Computed values

formula, symmetry, system, method, remark, result
InP, F-43m, "intrinsic stacking fault on (111), under 2% tensile biaxial strain in the plane", HSE06 on r2SCAN geometries, not checked against measurements, fault energy per unit area 22.9 mJ/m²
Mg, P6₃/mmc, I1 stacking fault on (0001), PBEsol on r2SCAN geometries, not checked against measurements, fault energy per unit area 18.1 mJ/m²
intrinsic (111) stacking fault in compositionally disordered zinc-blende GaAs₀.₉₁₇Bi₀.₀₈₃, -, unsegregated, DFT-r2SCAN, this method missed its lab check, fault energy 51.8 mJ/m²
Al, Fm-3m, CTB on (111), DFT-r2SCAN, not checked against measurements, fault energy per unit area 64.0 mJ/m²; unrelaxed fault energy 66.2 mJ/m²